PET-MAD-S 1.6 (machine-learned potential) predicts that La$_6$Rh$_{10}$Pt$_2$Ga$_3$As$_9$ in C2, #5 (close pair) (remark: doubtful: the cells may differ in a second way, such as a distortion that only some of them made, so their differences needn't come from the stated change) has an E(pair) − E(isolated defects) of -0.087 eV.
BEEF-vdW gives In$_6$SnP$_4$As$_2$Sb in C2, #5 (middle pair) (remark: doubtful: it includes the strain energy of another functional's geometry) an E(pair) − E(isolated defects) of -0.010 eV.
HISS gives Fe$_{25}$Ir$_2$ in I4/mmm, #139 (middle pair) (remark: doubtful: it includes the strain energy of another functional's geometry) an E(pair) − E(isolated defects) of 48.87 eV.
DFT (r2SCAN) predicts that Ti$_4$Ag$_2$Al$_9$Fe in Cm, #8 (far pair) (remark: doubtful) has an E(pair) − E(isolated defects) of 0.400 eV.
hybrid DFT (HSE06) gives Sc$_8$TiC$_6$ in P1, #1 (close pair) (remark: doubtful: it includes the strain energy of another functional's geometry) an E(pair) − E(isolated defects) of -0.087 eV.
hybrid DFT (HSE06) predicts that Sc$_7$BiTe$_2$Se$_2$ in P1, #1 (close pair) (remark: doubtful: it includes the strain energy of another functional's geometry) has an E(pair) − E(isolated defects) of -1.199 eV.
hybrid DFT (HSE06) gives W$_4$NiIr$_5$Co$_6$ in Pmm2, #25 (middle pair) (remark: doubtful: it includes the strain energy of another functional's geometry) an E(pair) − E(isolated defects) of -0.016 eV.
PET-OMat-S (machine-learned potential) predicts that Hf$_{15}$Te$_{10}$Br$_2$ in Cm, #8 (far pair) has an E(pair) − E(isolated defects) of -0.045 eV.
hybrid DFT (HSE06) predicts that Ca10InHg5 in Cm (middle pair) (remark: doubtful: it includes the strain energy of another functional's geometry) has an E(pair) − E(isolated defects) of -0.002 eV.
CHGNet 0.3.0 (machine-learned potential) gives ordered Zr$_3$NiSi$_{2.5}$Ge$_{0.5}$ in P1, #1 (close pair) an E(pair) − E(isolated defects) of -0.048 eV.
r2SCAN+SOC predicts that Ir$_4$ZnSn$_7$ in Immm, #71 (close pair) (remark: doubtful: it includes the strain energy of another functional's geometry) has an E(pair) − E(isolated defects) of 0.171 eV.
DFT-PBEsol gives ordered Hf$_{1.75}$Ti$_{0.25}$Ir in Imma, #74 (middle pair) (remark: doubtful: the cells may differ in a second way, such as a distortion that only some of them made, so their differences needn't come from the stated change) an E(pair) − E(isolated defects) of -0.066 eV.
SCAN+rVV10 predicts that ZnTa$_2$SO$_5$ in Pm, #6 (far pair) (remark: doubtful: it includes the strain energy of another functional's geometry) has an E(pair) − E(isolated defects) of -0.301 eV.
MS-PBEl gives Y7TaIr6Au2 in I4mm (close pair) (remark: doubtful: it includes the strain energy of another functional's geometry) an E(pair) − E(isolated defects) of -0.738 eV.
DFT (r2SCAN) gives MnRu$_7$Si$_4$ in Cm, #8 (close pair) (remark: doubtful: it includes the strain energy of another functional's geometry) an E(pair) − E(isolated defects) of -0.031 eV.
hybrid DFT (HSE06) gives Zn$_4$NiP$_7$ in P1, #1 (close pair) (remark: doubtful: it includes the strain energy of another functional's geometry) an E(pair) − E(isolated defects) of -1.824 eV.
MACE-MPA-0 (machine-learned potential) gives Pb$_6$Sn$_2$Se$_2$AsTe$_5$ in R3m, #160 (middle pair) (remark: doubtful: the cell, or its vacuum, may be too small for this result) an E(pair) − E(isolated defects) of 0.085 eV.
TM gives Li$_{12}$Cu$_3$Se$_2$Br$_{13}$ in Cm, #8 (far pair) (remark: doubtful: it includes the strain energy of another functional's geometry) an E(pair) − E(isolated defects) of 1.994 eV.
DFT (r2SCAN) gives Co$_7$PdMn$_4$Ga$_4$ in Immm, #71 (close pair) (remark: doubtful: it includes the strain energy of another functional's geometry) an E(pair) − E(isolated defects) of -0.161 eV.
SCAN0 predicts that Hg2Zn6Se5STe2 in P1 (close pair) (remark: doubtful: it includes the strain energy of another functional's geometry) has an E(pair) − E(isolated defects) of -0.079 eV.
MACE-MPA-0 (machine-learned potential) predicts that Rh$_3$Al$_2$Pt$_{22}$ in P1, #1 (close pair) has an E(pair) − E(isolated defects) of 0.128 eV.
DFT-PBEsol gives Sr3Ca5LuAs6 in C2/m, no. 12 (closely spaced impurity pair) (remark: doubtful) an E(pair) − E(isolated defects) of -0.118 eV.
r2SCAN+rVV10 predicts that Sn$_3$Bi$_{12}$S$_{19}$Cl$_2$ in Cm, #8 (close pair) (remark: doubtful) has an E(pair) − E(isolated defects) of 0.157 eV.
CHGNet 0.3.0 (machine-learned potential) predicts that Mn$_2$ZnGa$_9$ in P1, #1 (middle pair) has an E(pair) − E(isolated defects) of 0.018 eV.
DFT (r2SCAN) gives Mg2Ag2Ga2Se5I in Cc (far pair) (remark: doubtful) an E(pair) − E(isolated defects) of -0.018 eV.
MACE-MPA-0 (machine-learned potential) predicts that Hf$_4$PtAu$_7$Al$_4$ in F$\bar{4}$3m, #216 (far pair) has an E(pair) − E(isolated defects) of 0.144 eV.
HSE06+D3(BJ) gives Ta5CdS12 in P31m (middle pair) (remark: doubtful: it includes the strain energy of another functional's geometry) an E(pair) − E(isolated defects) of -1.072 eV.
HISS predicts that Ta8Nb2C7S in Cm (close pair) (remark: doubtful: it includes the strain energy of another functional's geometry) has an E(pair) − E(isolated defects) of -0.638 eV.
DFT (r2SCAN) predicts that Y$_6$Sc$_6$ON$_{11}$ in C2, #5 (middle pair) (remark: doubtful: the reference from which the result counts may be unsound) has an E(pair) − E(isolated defects) of 0.315 eV.
PET-OMAD-S (machine-learned potential) gives Nb$_9$SeS$_8$ in R3m, #160 (far pair) an E(pair) − E(isolated defects) of -0.059 eV.
DFT (r2SCAN) predicts that In2Al6SnSb7 in Imm2 (middle pair) (remark: doubtful: the reference from which the result counts may be unsound) has an E(pair) − E(isolated defects) of -0.183 eV.
hybrid DFT (HSE06) predicts that In$_4$Al$_4$S$_7$I in Cm, #8 (far pair) (remark: doubtful: it includes the strain energy of another functional's geometry) has an E(pair) − E(isolated defects) of 0.333 eV.